First-principles data

1. cubic gallium arsenide GaAs in No. 216, Se substituting for As at the Ga core of the Lomer edge dislocation, Burgers vector 1/2⟨110⟩, line along ⟨110⟩, glide plane (001), core structure: 5/7 ring, one defect per 16.0 Å of line: DFT-r2SCAN (remark: this method missed its lab check in Si; the clean dislocation would itself be charged; includes the potential of a charged line, which depends on the cell; the crystal between the cell's cores is strongly sheared) segregation energy to the dislocation for charge state +1, sign chosen so that positive means attraction 0.83 eV
2. SiC in F-43m, Al on Si's site at the C core of the 90° Shockley partial, Burgers vector 1/6⟨112⟩, line along ⟨110⟩, glide plane (111), core structure: glide set, with the double-period reconstruction, one defect per 12.3 Å of line: dielectric-dependent r2SCAN hybrid on r2SCAN geometries (remark: the same calculation in r2SCAN missed its lab check in Si) segregation energy to the dislocation for charge state -1, sign chosen so that positive means attraction 0.53 eV